HSE06 gives orthorhombic CsK₂LiGe₂Si₂ (Pnma) a calculated band gap of 1.95 eV.
r2SCAN gives orthorhombic Y₃FeC₄ (Immm) a formation energy of -0.29 eV per atom.
r2SCAN gives CuHg2AlS4 (I-4) a mass that the first step gives off as S of 10.3 %.
r2SCAN+U predicts that tetragonal NaCe₂Cl₆ (P4₂/m) (remark: not an altermagnet, but too close in energy to one to be ranked) has a spin polarisation of a current along its best direction of 0.00 %, a largest altermagnetic splitting of 0.00 eV and a mean altermagnetic splitting of 0.000 eV.
r2SCAN+D4 gives rhombohedral SbAs (R-3m) a formation energy of 0.01 eV per atom.
r2SCAN+rVV10 gives monoclinic Zn₃HfPN₅ (P2₁) a density of 6.91 g/cm³, an energy above competing phases of 25 meV/atom and a cohesive energy of 4.75 eV/atom.
r2SCAN+DMFT at 600 K gives calcite-type VBO₃ (double counting: following, bands: r2scan, kelvin: 600) a magnetic ions' share of the states at the poorer edge of the gap by DMFT, taken as 0 if there is no gap or a wide band sets it of 91 %.
r2SCAN predicts that LiAgGeO2 (Cm) has a volume of 11.3 Å³ per atom.
HSE06 gives HfW4O12 (P-1) a formation energy of -2.18 eV per atom.
r2SCAN gives tetragonal La₆VN (P4/nmm) a density of 5.99 g/cm³, a cohesive energy of 4.50 eV/atom and a states at Fermi level of 0.90 per eV per atom.
r2SCAN gives GaSi (F-43m) a net magnetic moment of 0.00 μB per atom.
r2SCAN predicts that a (010)-oriented surface of orthorhombic Ir₄As₃ (Pnma) has a surface energy of 1.19 J/m².
r2SCAN+rVV10 predicts that trigonal Li₆AlCl₉ (P-31m) has a density of 2.24 g/cm³, an energy above competing phases of 27 meV/atom and a cohesive energy of 3.62 eV/atom.
r2SCAN gives a (110)-oriented surface of tetragonal Hf₅Zn₄ (I4/mmm) a work function of 4.30 eV.
PBEsol+DMFT at 600 K with a fixed double counting, paramagnetic predicts that Ca5NiPd2N2 (P4/mmm) (double counting: fixed, bands: pbesol, kelvin: 600) has a paramagnet's gap by DMFT of 0.0 eV, a mass enhancement by DMFT of 4.85, an electronic heat capacity coefficient γ by DMFT, per formula unit of 72.9 mJ/(mol K²), a paramagnet's largest lasting local moment along one axis by DMFT of 0.73 μB and a largest instantaneous local moment along one axis by DMFT of 1.07 μB.
HSE06 gives rhombohedral CsAuCd₂ (R3m) a calculated band gap of 0.00 eV.